Calculated properties

Task: estimate the RPBE result for the (010) facet of Ga3AlP2As2 [Cm] (film 5.9 angstroms in thickness).
Answer: E_vac − E_CBM 4.76 eV